{"compound": "Nb₅MoC₃N₃", "space_group": "P3m1", "method": "DFT (PBEsol)", "V/N [Å^3/atom]": 10.5}
{"compound": "YCo₂SiAs", "space_group": "I4mm", "method": "SevenNet-l3i5 (machine-learned potential)", "V/N [Å^3/atom]": 15.3}
{"compound": "KAg₂SbCl₆", "space_group": "R-3", "method": "DFT (r2SCAN)", "V/N [Å^3/atom]": 30.4}
{"compound": "MgAg₂SiS₄", "space_group": "I-42m", "system": "at 2 GPa", "method": "DFT (LDA)", "V/N [Å^3/atom]": 19.9}
{"compound": "MgTiRhTl", "space_group": "F-43m", "method": "PET-OMAD-S+D3(BJ) (machine-learned potential)", "V/N [Å^3/atom]": 16.1}
{"compound": "Sc₄GaN₅", "space_group": "R-3m", "method": "hybrid DFT (HSE06)", "V/N [Å^3/atom]": 10.9}
{"compound": "Zr₂Ta₂Rh", "space_group": "I4/mmm", "method": "DFT (LDA)", "V/N [Å^3/atom]": 17.8}
{"compound": "Li₂BaCaSb₂", "space_group": "P-3m1", "method": "DFT (LDA)", "V/N [Å^3/atom]": 25.9}
{"compound": "Ti₃As₄", "space_group": "I-43d", "method": "SG4", "V/N [Å^3/atom]": 16.3}
{"compound": "Mg₂Zn₂SSe₃", "space_group": "P3m1", "system": "-2% strain applied along the [11-20] axis", "method": "DFT (PBEsol)", "V/N [Å^3/atom]": 23.2}
{"compound": "Ta₂HfAl₉", "space_group": "Fmmm", "method": "DFT (PBEsol)", "V/N [Å^3/atom]": 16.0}
{"compound": "Al₃NP₂", "space_group": "Imm2", "method": "MACE-MPA-0 (machine-learned potential)", "V/N [Å^3/atom]": 16.7}
{"compound": "YGa₃Al₂", "space_group": "P-3m1", "method": "DFT (r2SCAN)", "V/N [Å^3/atom]": 18.5}
{"compound": "TiV₂Co₆Sn₃", "space_group": "Immm", "method": "DFT (r2SCAN)", "V/N [Å^3/atom]": 13.5}
{"compound": "Sr₂AuO₂I", "space_group": "R-3m", "method": "MACE-MPA-0 (machine-learned potential)", "V/N [Å^3/atom]": 25.6}
{"compound": "Sn3HfO8", "space_group": "Cmmm", "method": "DFT (r2SCAN)", "V/N [Å^3/atom]": 12.2}